{"compound": "Ca2MgAg3", "space_group": "P-3m1", "system": "(10-10) surface, film thickness 8.7 Å", "method": "HSEsol", "remark": "doubtful: it includes the strain energy of another functional's geometry", "γ_surf [J/m²]": 0.78}
{"compound": "In2W3O12", "space_group": "Pbcn", "system": "(100) surface, 13.5 Å film", "method": "HISS", "remark": "doubtful: it includes the strain energy of another functional's geometry", "γ_surf [J/m²]": 0.37}
{"compound": "CdGa4Bi4S", "space_group": "R3m", "system": "(010) surface, film thickness 4.4 Å", "method": "PET-OMAD-S (machine-learned potential)", "γ_surf [J/m²]": 0.31}
{"compound": "Ag2Cu3", "space_group": "R-3m", "system": "(10-11) surface, film thickness 9.4 Å", "method": "r2SCAN+SOC", "remark": "doubtful: it includes the strain energy of another functional's geometry", "γ_surf [J/m²]": 1.13}
{"compound": "Pb5SSe2Te2", "space_group": "Immm", "system": "(100) surface, film thickness 8.8 Å", "method": "WC", "remark": "doubtful: it includes the strain energy of another functional's geometry", "γ_surf [J/m²]": 0.38}
{"compound": "InGa3Al2P6", "space_group": "C2", "system": "(100) surface, 17.6 Å film", "method": "MACE-MPA-0 (machine-learned potential)", "γ_surf [J/m²]": 0.73}
{"compound": "LaOH", "space_group": "F-43m", "system": "(110) surface, film thickness 7.9 Å", "method": "DFT (LDA)", "remark": "doubtful: it includes the strain energy of another functional's geometry", "γ_surf [J/m²]": 0.93}
{"compound": "HgSnBi2", "space_group": "Fm-3m", "system": "(110) surface, film thickness 13.5 Å", "method": "PET-OMAD-S (machine-learned potential)", "γ_surf [J/m²]": 0.32}
{"compound": "Pd5Sn", "space_group": "C2/m", "system": "(100) surface, 4.1 Å film", "method": "DFT-PBEsol", "γ_surf [J/m²]": 1.85}
{"compound": "Zr2Ir", "space_group": "I4/mcm", "system": "(101) surface, film thickness 4.3 Å", "method": "DFT (LDA)", "remark": "doubtful: it includes the strain energy of another functional's geometry", "γ_surf [J/m²]": 1.99}
{"compound": "HgF2", "space_group": "Fm-3m", "system": "(110) surface, 3.9 Å film", "method": "vdW-DF", "γ_surf [J/m²]": 0.53}
{"compound": "HfS2", "space_group": "Fd-3m", "system": "(001) surface, film thickness 10.2 Å", "method": "r2SCAN+D3(BJ)", "γ_surf [J/m²]": 0.76}
{"compound": "MoCoGe", "space_group": "Pnma", "system": "(001) surface, 10.4 Å film", "method": "SevenNet-l3i5 (machine-learned potential)", "γ_surf [J/m²]": 1.99}
{"compound": "TaNbCo", "space_group": "Fmmm", "system": "(110) surface, 8.5 Å film", "method": "DFT (r2SCAN)", "γ_surf [J/m²]": 2.88}
{"compound": "CdHg2Zn2Se5", "space_group": "I-4m2", "system": "(100) surface, 8.3 Å film", "method": "DFT (LDA)", "remark": "doubtful: it includes the strain energy of another functional's geometry", "γ_surf [J/m²]": 0.38}
{"compound": "hexagonal U3O8", "system": "(10-10) surface, film thickness 11.7 Å", "method": "LDA+U", "remark": "doubtful: it includes the strain energy of another functional's geometry", "γ_surf [J/m²]": 0.58}
{"compound": "TiNb4Ge3", "space_group": "I4/mcm", "system": "(101) surface, film thickness 9.0 Å", "method": "PET-OMAD-S (machine-learned potential)", "γ_surf [J/m²]": 2.00}
{"compound": "VMo4", "space_group": "C2/m", "system": "(010) surface, 8.7 Å film", "method": "rMS-RPBEl", "remark": "doubtful: it includes the strain energy of another functional's geometry", "γ_surf [J/m²]": 3.00}
{"compound": "HfCoSi2", "space_group": "Cmcm", "system": "(001) surface, film thickness 13.6 Å", "method": "DFT-PBEsol", "γ_surf [J/m²]": 1.82}
{"compound": "Ti2V2C3", "space_group": "C2/m", "system": "(001) surface, 14.8 Å film", "method": "DFT (r2SCAN)", "remark": "doubtful: it includes the strain energy of another functional's geometry", "γ_surf [J/m²]": 2.43}
{"compound": "MgTi3O6", "space_group": "R-3", "system": "(11-20) surface, film thickness 10.3 Å", "method": "DFT-PBEsol", "γ_surf [J/m²]": 1.34}
{"compound": "TlCuZrSe3", "space_group": "Cmcm", "system": "(110) surface, 11.0 Å film", "method": "HISS+SOC", "remark": "doubtful: it includes the strain energy of another functional's geometry", "γ_surf [J/m²]": 0.43}
{"compound": "Zr2SbP", "space_group": "P6_3/mmc", "system": "(11-20) surface, film thickness 9.5 Å", "method": "hybrid DFT (HSE06)", "remark": "doubtful: it includes the strain energy of another functional's geometry", "γ_surf [J/m²]": 1.63}
{"compound": "CaSn2Te3", "space_group": "P-3m1", "system": "(10-10) surface, film thickness 15.4 Å", "method": "hybrid DFT (HSE06)", "γ_surf [J/m²]": 0.34}